Crystal	Symmetry	System	Theory	Result
cubic spinel Rh2CuO4	-	P on the O site, substitution level 1/16	HSE	net spin magnetic moment per cell 3 Bohr magnetons; largest local spin magnetic moment μ_spin 0.712 Bohr magnetons
V3C	Pmmn, #59	neutral C vacancy defect, C-rich limit, 32-atom supercell	r²SCAN	energy of formation 2.25 eV
SnHf3O8	C2/m, #12	neutral Hf vacancy defect (site 1 of 2), 36 atoms per supercell	HSE	calculated largest energy gap near the Fermi level 2.296 eV; calculated E_LUMO − E_HOMO 1.912 eV; net spin magnetic moment per cell 4 Bohr magnetons; largest local spin magnetic moment μ_spin 0.867 Bohr magnetons
6R-tantalum disulfide	-	Nb on the Ta site (site 2 of 2), 25% Nb substitution	rVV10	D(E) averaged from about 0.4 eV below to about 0.4 eV above E_F 0.556 states/eV per atom
triiron aluminide	Fm-3m, #225	Ru on the Al site, substitution level 1/8	PBEsol+DMFT	largest screened d-shell local moment in the paramagnetic phase 2.252 Bohr magnetons; instantaneous d-shell moment (maximum over sites) 2.562 Bohr magnetons
ordered PdSe0.5S1.5	P21, #4	(100) facet, film 5.8 angstroms in thickness	GGA-PBEsol	electron affinity (EA) 4.66 eV
Sr5Pb3F	Fmmm	-	optB88-vdW	D(E) averaged from about 0.4 eV below to about 0.4 eV above E_F 0.595 states/eV per atom
Sr2RaF6	I4/mmm, #139	neutral H in an interstitial position, 36-atom supercell, referenced to the pure elements	GGA-PBEsol	energy of formation 2.29 eV